{"formula": "monoclinic AgCuAl4", "sg": "C2/m, monoclinic", "xc": "PBEsol", "near-Fermi-level density of states (DOS, window half-width ≈ 0.2 eV) [states/eV per atom]": 0.345}
{"formula": "monoclinic FeRu5Sn6", "sg": "C2/m, monoclinic", "xc": "r2SCAN", "cell parameter a [Å]": 10.96, "b-axis lattice constant [Å]": 8.814, "unit-cell edge length c [Å]": 5.408, "calculated density [g/cm3]": 9.038, "average nearest-neighbour interatomic distance [Å]": 2.666, "β angle of the conventional unit cell [degrees]": 116.4}
{"formula": "cubic CeNi", "sg": "Pm-3m, cubic", "xc": "HSE06", "average volume per atom [A^3/atom]": 19.2}
{"formula": "monoclinic NiAgCu2", "sg": "P2/m, monoclinic", "xc": "LDA", "near-Fermi-level density of states (DOS, window half-width ≈ 0.2 eV) [states/eV per atom]": 0.493, "Fermi velocity averaged over the Fermi surface [10⁵ m/s]": 5.203}
{"formula": "zirconium tin carbide MAX phase", "xc": "PBEsol", "incompressibility [GPa]": 140}
{"formula": "hexagonal WAu5", "sg": "P-62m, hexagonal", "xc": "r2SCAN", "average volume per atom [A^3/atom]": 17.1}
{"formula": "monoclinic HfSSe", "sg": "C2/m, monoclinic", "case": "at 6 GPa", "xc": "HSE06+D3(BJ)", "theoretical band gap [eV]": 0.74}
{"formula": "cubic Cs2TaBr6", "sg": "Fm-3m, cubic", "xc": "PET-MAD-S 1.6 (machine-learned potential)", "incompressibility [GPa]": 12}
{"formula": "tetragonal CaMn2P2", "sg": "I4/mmm, tetragonal", "case": "spins alternating (100) planes", "xc": "PBEsol", "calculated density [g/cm3]": 4.919, "average nearest-neighbour interatomic distance [Å]": 2.372}
{"formula": "orthorhombic LiSb3O4Br2", "sg": "Amm2, orthorhombic", "case": "+2% biaxial strain in the (100) plane", "xc": "r²SCAN+D4+SOC", "m_h* (harmonic average over directions) [m₀]": 0.957, "E_strain [meV per atom]": 5.624, "half-trace of the in-plane stress tensor (compression negative) [GPa]": 2.471}
{"formula": "tetragonal Mn4Se2STe", "sg": "I-42m, tetragonal", "xc": "PBEsol", "remark": "not the ground state", "formation energy per atom [eV atom⁻¹]": -0.13}
{"formula": "rhombohedral BaOsF6", "sg": "R-3, rhombohedral", "xc": "HSE06", "remark": "doubtful: the run may have ended in a false, metastable or unconverged electronic or spin state", "lowest optical-branch frequency at the BZ center (negative for an imaginary mode) [cm-1]": -270.8}
{"formula": "AlB2-type manganese diboride", "case": "+3.38% shear strain between [1-100] and [0001]", "xc": "AM05", "magnetization M [μ_B/atom]": 0.00, "experimental value": "unstrained MnB2 (AlB2 type, P6/mmm): saturation moment per atom = 0.0833 μB (bulk magnetic measurements)"}
{"formula": "orthorhombic BeZn3Se2Te2", "sg": "Pmm2, orthorhombic", "xc": "SevenNet-l3i5 (machine-learned potential)", "incompressibility [GPa]": 50}
{"formula": "L12 Pd3Sn", "sg": "Pm-3m", "xc": "LAK", "formation energy per atom [eV atom⁻¹]": -0.41}
{"formula": "rhombohedral K2CdSnI6", "sg": "R3, rhombohedral", "xc": "PBEsol", "theoretical minimum vertical band gap [eV]": 1.642}